crystal & space group & system & functional & remark & isotropic ²⁹Si hyperfine coupling a [MHz] & axial ²⁹Si hyperfine coupling b (A∥ = a + 2b) [MHz] \\
\hline
diamond cubic Si & Fd-3m & nitrogen–carbon defect pair (N_Si–C_Si), charge 0, spin 1/2, about C3v symmetry, nucleus: Si with 4 Si at 2.35 to 2.36 Å, 4.03 Å from the atom with the most spin, mean of 3 alike & DD-PBE0 on HSE06 geometries & sensitive to the k-mesh; the isotropic part lacks core polarization & 3.91 & -0.73 \\